Calculations on rhombohedral W₃Nb₅ [No. 166] with DFT-r2SCAN yield a ratio of the second-greatest to the greatest of the three principal plasma energies of 1, a share of sunlight that a flat surface absorbs of 33 %, a transmittance of daylight through a film 200 nm thick of 0.00 %, a plasmonic quality −ε1/ε2 at 555 nm of 0.03, a reflectance at 555 nm of 57 % and a contrast of the reflectance between polarisations at 555 nm of 3 points.
With DFT-r2SCAN, we obtain for orthorhombic HgCu₂Nd₂ [No. 65] a ratio of the second-greatest to the greatest of the three principal plasma energies of 0.92, a share of sunlight that a flat surface absorbs of 38 %, a transmittance of daylight through a film 10 nm thick of 37 %, a plasmonic quality −ε1/ε2 at 633 nm of 0.53, a reflectance at 633 nm of 60 % and a contrast of the reflectance between polarisations at 633 nm of 1 points.